rev-vdW-DF2 run on solid Sc(C8H17N2)3 (C8H17N2 has SMILES CC[N-]C(C)=NC(C)(C)C), molecular crystal, space group P21/c, 4 formula units per primitive cell, hypothetical packing copied from the Gd analogue finished: density ρ = 1.140 g/cm^3, length of the crystallographic unique axis = 19.150 Å